Computed values

1. amorphous La50Nb50 oxide: r²SCAN+rVV10 (remark: a learned potential made the glass; this method failed its lab check; its conductivities tend to be low) thermal conductivity (Allen-Feldman, 300 K) 0.697 W/m·K, thermal diffusivity coefficient at 300 K 0.321 mm²/s
2. non-crystalline Si0.35Al0.34Na0.31O1.365: r²SCAN with HSE06's shift (remark: a learned potential made the glass) calculated Tauc gap 5.755 eV, refractive index at a wavelength of 633 nm 1.525
3. a-Si21.4Ca12.2Al4.6O61.8: r²SCAN+rVV10 (remark: a learned potential made the glass; this method failed its lab check; its conductivities tend to be low) thermal conductivity (Allen-Feldman, 300 K) 0.839 W/m·K, thermal diffusivity coefficient at 300 K 0.427 mm²/s
4. amorphous Si92Sr8 oxide: r²SCAN+rVV10 (remark: a learned potential made the glass) optical dielectric constant 2.22, ε_static 4.55
5. amorphous Al46Ta38Hf16 oxide: r²SCAN+rVV10 (remark: a learned potential made the glass) optical dielectric constant 3.74, ε_static 15.3
6. a-La2O3, B substituting for La (B_La), mean over sites: HSE (remark: this method failed its lab check; a learned potential made the glass; the carrier often lies away from the defect) trap level Et − Ev (+/0) 0.72 eV, trap depth Ec − Et (+/0) 4.04 eV, trap level Et − Ev (0/-) 4.03 eV, trap depth Ec − Et (0/-) 0.72 eV
7. a-Hf23.6Sc5.5Ti5.1O65.8: r²SCAN+rVV10 (remark: a learned potential made the glass; this method failed its lab check; its conductivities tend to be low) thermal conductivity at 600 K from Allen-Feldman theory 1.04 W/m·K
8. a-W3Si2: r²SCAN (remark: a learned potential made the glass) Kubo-Greenwood dc resistivity at T = 300 K 193 uOhm cm
9. a-Sn19.7Ga9.1Zn9.1O62.1: r²SCAN+rVV10 (remark: a learned potential made the glass; this method failed its lab check; its conductivities tend to be low) thermal conductivity (Allen-Feldman, 300 K) 0.815 W/m·K, thermal diffusivity coefficient at 300 K 0.319 mm²/s
10. a-HfO2, O-site vacancy (V_O): HSE (remark: this method failed its lab check; a learned potential made the glass) standard deviation of the (+2/+1) charge transition level above the VBM across sites 0.34 eV, standard deviation of the (+1/0) charge transition level above the VBM across sites 0.27 eV, standard deviation of the (0/-1) charge transition level above the VBM across sites 0.27 eV, standard deviation of the (-1/-2) charge transition level above the VBM across sites 0.39 eV, standard deviation of the (+2/0) charge transition level above the VBM across sites 0.26 eV, standard deviation of the (0/-2) charge transition level above the VBM across sites 0.23 eV
11. a-SiC1.703 (2.143 g/cm3): r²SCAN+rVV10 (remark: a learned potential made the glass; this method failed its lab check; its conductivities tend to be low) thermal conductivity (Allen-Feldman, 300 K) 0.918 W/m·K, thermal diffusivity coefficient at 300 K 0.543 mm²/s
12. amorphous HfSiO4, Mo on Hf's site, mean over sites: HSE (remark: this method missed its lab check; a learned potential made the glass) vertical trap level above the valence band edge for q = 0 → +1 1.54 eV, Ec − E_vert(0→+1) 4.40 eV, vertical trap level above the valence band edge for q = 0 → -1 5.25 eV, Ec − E_vert(0→-1) 0.68 eV, vertical trap level above the valence band edge for q = -1 → 0 2.43 eV, Ec − E_vert(-1→0) 3.51 eV
13. ZrAlSi amorphous alloy (atomic ratio Zr:Al:Si = 51:28:21): r²SCAN (remark: a learned potential made the glass) mass density (ρ) 5.18 g/cm3
14. a-GeSbTe (atomic ratio Ge:Sb:Te = 5:26:69): r²SCAN with HSE06's shift (remark: a learned potential made the glass; this method failed a lab check: Tauc gap, between like materials) calculated Tauc gap 0.506 eV
15. a-Ta2O5, Ti substituting for Ta (Ti_Ta): HSE (remark: this method failed its lab check; a learned potential made the glass; the carrier often lies away from the defect) standard deviation of the (-2/-3) charge transition level above the VBM across sites 0.21 eV, standard deviation of the (-1/-3) charge transition level above the VBM across sites 0.11 eV
16. a-Si–Ba–Al–B–O–N (32.7 at.% Si, 2.3 at.% Ba, 1.9 at.% Al, 1.9 at.% B, 36 at.% O and 25 at.% N): r²SCAN+rVV10 (remark: a learned potential made the glass) optical dielectric constant 2.94, ε_static 6.70